First-principles data

[GLLB-SC] orthorhombic Au2BaP4 [No. 70], +2% biaxial strain in the (010) plane: theoretical minimum direct energy gap = 1.067 eV
[r2SCANh] Li2O [Fm-3m], +1.6% biaxial strain in the (110) plane: theoretical minimum direct energy gap = 6.803 eV